Simulation summary

1. SiO2(0001) (α-quartz, 9.7 geminal silanols/nm²), Si atom (bonded to 2 Cl, and to O of the surface) of intact adsorbed SiCl2, 0.70 nm⁻² coverage: r2SCAN ΔSCF on r2SCAN+rVV10 geometries (remark: not checked against measurements) Si 2p3/2 binding energy shift relative to Si bonded to 2 Cl in gas-phase SiCl2 -1.58 eV, Si 2p3/2 XPS shift due to initial-state effects, relative to Si with 2 bonded Cl neighbors in SiCl2 vapor -0.65 eV, final-state component ΔE_final of the Si 2p3/2 shift from Si bonded to 2 Cl in SiCl2 gas -0.93 eV
2. baddeleyite-type hafnia, Lu_Hf–Ti_Hf center, charge +2, spin 3/2, about C1 symmetry, nucleus: O with 2 Hf at 2.12 to 2.23 Å and 1 Lu at 2.29 Å, 5.08 Å from the atom with the most spin: r2SCAN on HSE06 geometries ¹⁷O quadrupole coupling constant -11.0 MHz, Voronoi spin population of the atom 0.657 electrons
3. S substituting for Al at the Σ3 (111)[1-10] symmetric tilt grain boundary in CsCl-type IrAl, one solute atom per 0.62 nm²: r2SCAN meta-GGA (remark: not checked against measurements) lowest segregation energy, referenced to a substitutional site in bulk IrAl (negative values favour segregation) -1.96 eV
4. monoclinic (P21/c) Hf0.5Zr0.5O2 with Li on 6.25% of the cation sites and compensating vacancies on 4.69% of the O sites, stress-free, one quasi-random Hf15Zr15Li2O61 cell: DFT (PBEsol) average clamped static dielectric constant 18.5, smallest principal value of εr^S (static) 16.0, middle eigenvalue of the static dielectric tensor at fixed strain 19.3, largest principal static dielectric constant at fixed strain 20.0
5. the aqueous cleavage of the Si-N bond of Si(NH2)2(OH)-NHSiH3 (a cluster model of silicon nitride) by HF, 2 further explicit waters, etchant at 1 mol/L, associative path: ωB97M-V/SMD//B3LYP-D4 (remark: this method missed its lab check; probably overstates the barrier, as another protonated group would leave first; a deeper minimum may come first, from which it would be higher; ωB97M-V's Si-N barriers are far below those from measured etch rates) gas-phase electronic term ΔE‡_gas of the Gibbs energy of activation at 25 °C 69.4 kJ/mol, continuum solvation contribution to the Gibbs energy of activation at 25 °C -18.7 kJ/mol, ΔZPE term of the free-energy barrier ΔG‡ at 25 °C -7.1 kJ/mol, thermal enthalpy correction to ΔG‡ (excluding ZPE) at 25 °C -5.2 kJ/mol, entropy term (-TΔS) of the free energy barrier at 25 °C 11.3 kJ/mol
6. AlCpCl2 adsorbed on Al/Cu-terminated η2-CuAl(001) (axes b < c < a): optB88-vdW//rev-vdW-DF2 (remark: the same calculation in rev-vdW-DF2 missed its lab check) Ead (negative = bound) -2.40 eV, formation energy relative to Al(s), CH4(g), HCl(g) and H2(g) 1.02 eV
7. polar Pca2_1 HfO2(001) slab between the (110) faces of two molybdenum electrodes shorted together, 8 cation planes thick, bcc Mo strained to fit the film, abrupt single-domain model, polarization counted from cubic fluorite, with 1 O removed for each outermost cation at its top interface, polarized toward the top interface: PBEsol on r2SCAN+rVV10 geometries (remark: not checked against measurements; an energy is sensitive to the k-mesh; includes any change in the interface's reconstruction) uncorrected energy cost of removing oxygen from the stoichiometric interface, with O2 at 0 K as reference 4.58 eV per O removed
8. thermal ALD of rhodium films on Rh(111) from RhH(PF3)4, with (CH3)3CNH2 as the second reactant, doses: 10 Pa for 2 s then 100 Pa for 10 s, with 5 s purges: a mean-field microkinetic model on RPBE//rev-vdW-DF2 (worse than guessing on published processes) (remark: this model missed its lab check; no growth of Rh, with solid C favoured; that may be false, as this functional puts deposition too far uphill) net number of Rh atoms deposited per unit area per cycle at 300 °C 0.00 atoms/nm²
9. CaTiO3 (perovskite, 8 f.u. cell, 1 Zn in place of Ca), zero stress, Pm, pseudocubic a ≤ b ≤ c, monodomain, 0 K, clamped: DFT-LDA (remark: the same calculation in r2SCAN+rVV10 missed its lab check; the perovskite cell's tilts and polarity may come from its cation order; the cell is polar, so this may be a frozen ferroelectric's response; r2SCAN+rVV10 overestimates undoped CaTiO3's permittivity) large-signal permittivity along a over ±1 MV/cm 100, polarization change ΔP along a under 1 MV/cm applied in the dielectrically stiffer sense 7.50 μC/cm2, energy storage density at 1 MV/cm along the a axis, in the stiffer sense 3.50 J/cm³, change in a-axis polarization from 0 to 1 MV/cm for the field polarity with the larger response 10.06 μC/cm2, stored energy density ∫E dP from 0 to 1 MV/cm along a, in the softer sense 5.11 J/cm³
10. Cr-substituted polar orthorhombic Hf0.5Zr0.5O2 with Cr on 12.5% of cation sites and 3.12% of the O sites vacant to compensate it, σ = 0, one Hf14Zr14Cr4O62 SQS supercell, coherent polarization reversal with polar/spacer layer exchange: DFT-LDA (remark: not checked against measurements) barrier height for polarization switching 21.2 meV per formula unit, total energy change on polarization reversal with the dopant configuration frozen 0.7 meV per formula unit, spontaneous polarization Ps (half the switched charge along c) 42.2 μC/cm2
11. Ni(CH2CHCH2)2 on Si-precovered (15.6 nm⁻²), Si-terminated NiSi2(111), periodic surface cell of 1.15 square nanometres: r2SCAN+rVV10//rev-vdW-DF2 (remark: the same calculation in rev-vdW-DF2 missed its lab check on clean surfaces) Ead (negative = bound) -2.05 eV, adsorption energy penalty vs. the clean surface (positive = weaker binding) 1.13 eV
12. H interstitial in amorphous In-Sn-O (In:Sn = 1:1), mean of 3 sites each with 2 In neighbours, EF = E_CBM, ½H2 reference: HSE06 hybrid DFT (remark: a learned potential made the glass; not checked against measurements) formation energy of the defect with charge -1 (non-hydride configurations excluded at charge -1) 1.69 eV
13. amorphous oxide with a metal composition of In:Ga:Zn = 4:2:3, O atom (bonded to 3 In; to 4 In without the defect; 2.36 Å from the defect) at an O vacancy (charge +2; the missing O was bonded to 2 In, 1 Ga and 1 Zn; nearest metals In at 2.1 Å, Zn at 2.3 Å, Ga at 2.5 Å, In at 2.7 Å and In at 3.4 Å): r2SCAN meta-GGA (remark: not checked against measurements; a learned potential made the glass; without the cell's charged background, about 0.2 eV higher per unit of positive charge; with the core hole its sign may differ) initial-state O 1s binding energy relative to the average for oxygen in the defect-free film -0.13 eV, initial-state contribution to the O 1s binding energy shift, referenced to the same atom with no defect present 0.33 eV
14. hydrogenated a-SiCN containing 21 atom % H (Si46N32C26H28 supercell), reaction Si-H + H2 → Si-H + H2 of one molecule with one Si-H bond, single site chosen for low TS energy, bond length: 1.49 Å, attacked Si coordination: 1 H + 1 N + 2 C, leaving H coordination: 1 Si: transition-state theory on r2SCAN+rVV10 (remark: not checked against measurements; the glass is a bond-switching model; other bonds change too; this glass's gap and easiest reactions may be those of defects; may be several orders of magnitude too high; no tunnelling or back reaction) intrinsic rate constant at 25 °C with the molecule in place at the bond (log10 of the value in s⁻¹) -29.3, log10 of the rate in s⁻¹, normalized per bond, at the equilibrium gas loading for 1 bar and 25 °C -30.7
15. wet-etch step in which HF in water breaks the Sc-N bond of the ScN cluster model Sc(OH)F(H2O)-NHSc(OH)2(H2O), plus 3 explicit H2O, etchant conc. 1 M, route beginning with attachment of the incoming group to the metal: ωB97M-V/SMD//B3LYP-D4 (remark: this method missed its lab check; includes the metal's uptake of water; the metal may hold too few waters; forms with a further bridge, which can be much lower, were left out) electronic complexation energy (reactant complex minus separated reactants) -184.4 kJ/mol, relative electronic energy of TS1 (Sc–F bond forming, separated reactants = 0) -159.8 kJ/mol, relative electronic energy of the intermediate with the bond uncleaved and a new ligand other than water at the metal center (separated reactants = 0) -205.7 kJ/mol, electronic energy of TS2 (Sc-N bond cleavage and H transfer) relative to the separated reactants -155.4 kJ/mol, electronic energy of the product complex relative to the isolated reactants -257.1 kJ/mol
16. the reaction Al(C2H5)3* → Al(C2H5)2* + C2H5* on Al/Rh-terminated RhAl(110) precovered with 4.0 C2H5 per nm², 1.01 nm² cell: harmonic transition-state theory on RPBE//rev-vdW-DF2 (remark: it may split as it lands; the barrier may be too high, as the path starts above the reactants' lowest state; the layer rearranges into a higher form than its reference, and a lower one may exist; the saddle is mainly another motion than the bond's breaking; may be too fast, as any rise to the separated fragments isn't counted; the reactant is unbound in this method, so this means little) decadic logarithm of the forward rate coefficient in s⁻¹ at 200 °C 3.4, decadic logarithm of the forward rate coefficient in s⁻¹ at 300 °C 5.0, decadic logarithm of the forward rate coefficient in s⁻¹ at 400 °C 6.1
17. Ir(acac)(CO)2* → Ir(CO)2* + acac* on Ir(211) with 5.5 H per nm² preadsorbed, 1.82 nm² cell, acac: acetylacetonate: rev-vdW-DF2 (remark: this method missed its lab check on clean surfaces' barriers; an adsorbed state may be short-lived) activation energy from the adsorbed reactant 0.27 eV
18. beta-gallium(III) oxide (C2/m), S_O–V_Ga center, charge 0, spin 1/2, on the Ga site with 4 O at a mean 1.84 Å and the O site with 3 Ga at a mean 1.87 Å, about C1 symmetry, nucleus: Ga with 6 O at 1.92 to 2.13 Å, 3.63 Å from the atom with the most spin: DD-PBE0 on HSE06 geometries (remark: a lower, rearranged state exists) CQ(⁶⁹Ga) 19.0 MHz, Voronoi spin population of the atom 0.000 electrons
19. ZrCl4 adsorbed on Cu(100), with half a layer of Cl in fourfold hollows (c(2×2)), coverage 0.99 per nm², intact: vdW-DF2 (remark: not checked against measurements) energy of adsorption, negative when adsorption is favorable -0.44 eV
20. cubic TaN (tantalum nitride) (Fm-3m), free-standing (110) slab, 1.09 nm thick,, 7-monolayer film, J ∥ [001], 300 K: PBEsol on rescaled r2SCAN geometries (remark: not checked against measurements) ballistic conductance per unit width at E − EF = -0.2 eV 12.1 G₀/nm, ballistic conductance per unit width at E − EF = -0.1 eV 11.9 G₀/nm, ballistic conductance per unit width at E − EF = +0.1 eV 9.94 G₀/nm, ballistic conductance per unit width at E − EF = +0.2 eV 9.37 G₀/nm
21. Al (Fm-3m), randomly placed Ar atoms on Al sites, 5.8 per 100 lattice sites: DFT (PBEsol) (remark: the lattice partly rebuilt itself on relaxing; a cell changed shape, which a film might not allow) minimum interatomic distance r_min for Ar-Ar pairs 2.78 Å, minimum interatomic distance r_min for Ar-Al pairs 2.75 Å, minimum interatomic distance r_min for Al-Al pairs 2.52 Å
22. amorphous-phase InGaZnO4, reaction Ga-O + H2O → Ga-OH + H-O of one molecule with one Ga-O bond, at one 1.91 Å bond between the attacked Ga (bonded to 5 O) and the leaving O (bonded to 2 Ga and 1 In, at 104° and 105° to the bond), selected for its low transition state: r2SCAN+rVV10 (remark: this method missed its lab check on reaction energies; a learned potential made the glass; other bonds change too; the search is unsure in glasses with a metal) free energy change of the reaction at 25 °C with every gaseous species at 1 bar -0.09 eV, free energy change of the reaction at 400 °C with every gaseous species at 1 bar 0.57 eV, free energy change of the reaction at 900 °C with every gaseous species at 1 bar 1.42 eV
23. α-quartz germania (P3121), Al_Ge–Si_Ge center, charge -1, C1 symmetry, atom: the defect's Si, with 4 O as neighbours: r2SCAN meta-GGA ωE (stiffest axis, all other atoms clamped) 725 cm⁻¹, single-atom vibrational frequency along the axis of intermediate stiffness with all other atoms frozen 652 cm⁻¹, lowest principal Einstein frequency of the atom with the rest of the lattice held fixed 621 cm⁻¹
24. sapphire (aluminum oxide), Ga_Al–N_O center, charge state 0, total spin 1/2, approximate point group C1: PBEsol on HSE06 geometries total spin population on the Al atoms 0.03 electrons, total spin population on the Ga atoms 0.00 electrons, total spin population on the N atoms 0.73 electrons, total spin population on the O atoms 0.23 electrons